crystal & symmetry & case & observed & method & result \\
\hline
orthorhombic perovskite lanthanum indium oxide & - & - & - & DFT (r2SCAN) & density 7.12 g/cm³; energy above competing phases -31 meV/atom; cohesive energy 5.77 eV/atom \\
CuF$_{9}$Mn$_{2}$ & P$\bar{3}$m1, No. 164 & - & - & r2SCAN+U & density 3.50 g/cm³; energy above competing phases 33 meV/atom; states at Fermi level 0.13 per eV per atom \\
BeIrRe & Ima2, No. 46 & spin-restricted & - & DFT (r2SCAN) & density 17.82 g/cm³; cohesive energy 6.42 eV/atom; states at Fermi level 0.63 per eV per atom \\
AsTe5 & Cmmm & - & - & r2SCAN+rVV10 & density 6.54 g/cm³; energy above competing phases 82 meV/atom; cohesive energy 2.49 eV/atom; states at Fermi level 0.52 per eV per atom \\
BPd$_{2}$Y & P6$_{2}$22, No. 180 & - & - & DFT (r2SCAN) & density 8.02 g/cm³; energy above competing phases 64 meV/atom; cohesive energy 5.38 eV/atom; states at Fermi level 0.21 per eV per atom \\
AuLaSb$_{2}$ & P4/nmm, No. 129 & spin-restricted & - & r2SCAN+rVV10 & density 9.23 g/cm³; cohesive energy 4.28 eV/atom; states at Fermi level 0.262 per eV per atom \\
Co10Ge3O16 & R-3m & - & - & r2SCAN+U & density 5.94 g/cm³; energy above competing phases -8 meV/atom \\
MnSn2O6 & P42/mnm & - & - & DFT (r2SCAN) & density 6.45 g/cm³; energy above competing phases 44 meV/atom; cohesive energy 4.85 eV/atom \\
chalcopyrite lithium indium disulfide & I$\bar{4}$2d, No. 122 & spin-restricted & LiInS2 (orthorhombic, Pna21): density 3.54 g/cm³ & r2SCAN+rVV10 & density 3.44 g/cm³; cohesive energy 3.73 eV/atom \\
TaRhSn & F-43m & - & - & DFT (r2SCAN) & density 11.47 g/cm³; energy above competing phases -109 meV/atom; cohesive energy 6.03 eV/atom \\
NdNiAl4 & Cmcm & - & - & DFT (r2SCAN) & density 4.85 g/cm³; energy above competing phases 5 meV/atom; states at Fermi level 0.33 per eV per atom \\
Ga$_{3}$Mg$_{2}$Mn & Cmcm, No. 63 & - & - & DFT (r2SCAN) & density 5.11 g/cm³; energy above competing phases -10 meV/atom; cohesive energy 2.73 eV/atom; states at Fermi level 0.32 per eV per atom \\
Co$_{2}$In$_{5}$Sc$_{2}$Zr$_{2}$ & P2/m, No. 10 & - & - & DFT (r2SCAN) & density 7.16 g/cm³; energy above competing phases 0 meV/atom; cohesive energy 4.14 eV/atom; states at Fermi level 0.53 per eV per atom \\
Heusler Cu$_{2}$InLu & Fm$\bar{3}$m, No. 225 & - & - & r2SCAN+rVV10 & density 10.23 g/cm³; energy above competing phases 39 meV/atom; cohesive energy 4.22 eV/atom; states at Fermi level 0.32 per eV per atom \\
Bi$_{8}$Te$_{3}$ & R$\bar{3}$m, No. 166 & - & - & rev-vdW-DF2 & density 8.79 g/cm³; energy above competing phases 9 meV/atom; states at Fermi level 0.07 per eV per atom \\
orthorhombic lutetium chromite & - & - & - & DFT (r2SCAN) & density 8.57 g/cm³; energy above competing phases -34 meV/atom; cohesive energy 6.42 eV/atom \\
Hg2GeSe4 & I-4 & - & density 7.241 g/cm³ (low-temperature tetragonal, 150 K, calculated from lattice parameters, X-ray) & r2SCAN+rVV10 & density 7.10 g/cm³; energy above competing phases -13 meV/atom; cohesive energy 2.62 eV/atom \\
dolomite-type barium titanium borate & - & - & - & DFT (r2SCAN) & density 4.18 g/cm³; energy above competing phases -8 meV/atom; cohesive energy 6.67 eV/atom \\
PbP2S6 & R3 & - & - & r2SCAN+rVV10 & density 3.66 g/cm³; energy above competing phases 138 meV/atom; cohesive energy 3.44 eV/atom \\
xifengite (Fe$_{5}$Si$_{3}$) & - & - & density 6.474 g/cm³ (X-ray) & DFT (r2SCAN) & density 6.61 g/cm³; energy above competing phases 6 meV/atom; cohesive energy 4.91 eV/atom; states at Fermi level 0.55 per eV per atom \\
Ru4Ir5 & I4/mmm & - & - & DFT (r2SCAN) & density 18.14 g/cm³; energy above competing phases 27 meV/atom; cohesive energy 6.78 eV/atom; states at Fermi level 0.87 per eV per atom \\
La5Sn2Sb2 & Cmce & - & - & r2SCAN+rVV10 & density 6.56 g/cm³; energy above competing phases 0 meV/atom; cohesive energy 4.89 eV/atom; states at Fermi level 0.98 per eV per atom \\
AsMnPd & Pnma, No. 62 & - & - & DFT (r2SCAN) & density 8.16 g/cm³; energy above competing phases 30 meV/atom; cohesive energy 3.83 eV/atom; states at Fermi level 0.25 per eV per atom \\
Co$_{12}$Hf$_{2}$P$_{7}$ & P$\bar{6}$, No. 174 & - & - & DFT (r2SCAN) & density 8.94 g/cm³; energy above competing phases -36 meV/atom; cohesive energy 5.14 eV/atom; states at Fermi level 0.29 per eV per atom \\
CaNi4P3 & Pnma & - & - & DFT (r2SCAN) & density 5.44 g/cm³; energy above competing phases 56 meV/atom; cohesive energy 4.58 eV/atom; states at Fermi level 0.56 per eV per atom \\
yttrium iridate & Fd$\bar{3}$m, No. 227 & spin-restricted & - & DFT (r2SCAN) & density 8.55 g/cm³; cohesive energy 6.15 eV/atom; states at Fermi level 0.576 per eV per atom \\
CsCl-type CoTi & - & - & - & OFR2 & density 6.67 g/cm³; states at Fermi level 0.66 per eV per atom \\
PdSSe & P2$_{1}$2$_{1}$2$_{1}$, No. 19 & - & - & r2SCAN+rVV10 & density 5.85 g/cm³; energy above competing phases 14 meV/atom; cohesive energy 3.71 eV/atom \\
perovskite neodymium orthochromite & - & - & density 7.088 g/cm³ (perovskite, from unit-cell volume) & r2SCAN+U & density 7.02 g/cm³; energy above competing phases -116 meV/atom \\
Ru$_{3}$Ta & P$\bar{6}$m2, No. 187 & - & - & DFT (r2SCAN) & density 13.73 g/cm³; energy above competing phases 311 meV/atom; cohesive energy 6.67 eV/atom; states at Fermi level 0.95 per eV per atom \\
Hg$_{3}$SSe$_{2}$ & Cc, No. 9 & - & - & r2SCAN+rVV10 & density 7.88 g/cm³; energy above competing phases 32 meV/atom; cohesive energy 2.00 eV/atom; states at Fermi level 0.01 per eV per atom \\
Mg$_{2}$SeTe & P$\bar{4}$m2, No. 115 & - & - & DFT (r2SCAN) & density 3.55 g/cm³; energy above competing phases 24 meV/atom; cohesive energy 3.30 eV/atom \\